DFT results

* dissociation of adsorbed H2O into adsorbed OH and H on Mo(321) with 2.4 preadsorbed Cp ligands per nm², supercell area of 1.67 nm²: optB88-vdW//rev-vdW-DF2 (remark: the same calculation in rev-vdW-DF2 missed its lab check on clean surfaces' barriers; the layer has a lower arrangement that the search missed) activation energy from the adsorbed reactant 0.39 eV
* reaction Ru(dmbd)(CO)3* → Ru(CO)3* + dmbd* on Ru(10-15) precovered with 1.2 dmbd per nm², 1.69 nm² cell, dmbd: 2,3-dimethylbutadiene: RPBE//rev-vdW-DF2 (remark: an adsorbed state may be short-lived) activation energy from the adsorbed reactant 0.51 eV
* CH3CH2OH* dissociation to CH3CHOH* and H* on Ir(111) with 1.9 preadsorbed methylcyclopentadienyl groups per nm², supercell area of 1.61 nm²: r2SCAN+rVV10//rev-vdW-DF2 (remark: the same calculation in rev-vdW-DF2 missed its lab check on clean surfaces' barriers) activation energy from the adsorbed reactant 0.65 eV, reverse activation barrier from the separately adsorbed products 0.94 eV
* Al(CH3)2I(ads) → Al(CH3)2(ads) + I(ads) on Al/Cu-terminated η2-CuAl(001) in the b < c < a axis setting: optB88-vdW//rev-vdW-DF2 (remark: the same calculation in rev-vdW-DF2 missed its lab check) activation energy from the adsorbed reactant 0.39 eV, Ea,app (from the gas-phase reactant) -1.41 eV
* reaction Mo(CH3NCH2)(N(CH3)2)* → Mo(N(CH3)2)* + CH3NCH2* on Mo/Si-terminated tetragonal MoSi2(110): optB88-vdW//rev-vdW-DF2 (remark: the same calculation in rev-vdW-DF2 missed its lab check; the saddle has no imaginary mode on a rigid slab; a much lower path may exist) activation energy from the adsorbed reactant 1.46 eV
* reaction Rh(MeCp)(chd)* → Rh(cyclo[C(CH2)CHCHCHCH])(chd)* + H* on Rh(111) precovered with 1.3 (MeCp) per nm², 1.57 nm² cell, chd: 1,3-cyclohexadiene: rev-vdW-DF2 (remark: this method missed its lab check on clean surfaces' barriers) activation energy from the adsorbed reactant 0.40 eV, coverage-induced shift of the transition-state energy from its clean-surface value, both relative to the gas phase 0.41 eV
* the reaction Hf(NH3)F2* → Hf(NH2)F2* + H* on Hf/N-terminated HfN(100): RPBE//rev-vdW-DF2 (remark: the barrier may be too low, as DFT didn't follow the whole path) activation energy from the adsorbed reactant 0.63 eV
* the reaction Ru(dmbd)(CO)3* → Ru(CO)3* + dmbd* on Al-terminated RuAl(100) precovered with 4.3 C2H5 per nm², 1.61 nm² cell, dmbd: 2,3-dimethylbutadiene: optB88-vdW//rev-vdW-DF2 (remark: the same calculation in rev-vdW-DF2 missed its lab check on clean surfaces' barriers; a lower path may have been missed; DFT didn't follow the whole path) activation energy from the adsorbed reactant 1.45 eV, Ea,app (from the gas-phase reactant) 0.65 eV
* AlH(CH3)2* → Al(CH3)2* + H* on a NiAl(110) slab (Al/Ni-terminated) with a preadsorbed EtCp coverage of 3.0 nm⁻², supercell area of 1.64 nm²: optB88-vdW//rev-vdW-DF2 (remark: the same calculation in rev-vdW-DF2 missed its lab check on clean surfaces' barriers; the layer rearranges into a higher form than its reference, and a lower one may exist) activation energy from the adsorbed reactant 0.20 eV, reverse activation barrier from the separately adsorbed products 0.04 eV
* the reaction SiI2N(C(CH3)(NCH3))(CH3)* → SiIN(C(CH3)(NCH3))(CH3)* + I* on Ni/Si-terminated NiSi(010) (axes b < a < c): RPBE//rev-vdW-DF2 activation energy from the adsorbed reactant 0.03 eV
* elementary step Al(CH3)2* + * → Al(CH3)* + CH3* on Al-terminated Ni2Al3(10-11): rev-vdW-DF2 (remark: this method missed its lab check) activation energy from the adsorbed reactant 0.01 eV
* the reaction Si3H8* → SiH3SiHSiH3* + H* on Si-terminated CoSi2(111) precovered with 1.3 iPr-amd per nm², 1.49 nm² cell, iPr-amd: N,N'-diisopropylacetamidinate: r2SCAN+rVV10//rev-vdW-DF2 (remark: the same calculation in rev-vdW-DF2 missed its lab check on clean surfaces' barriers) activation energy from the adsorbed reactant 0.53 eV, Ea,app (from the gas-phase reactant) 0.14 eV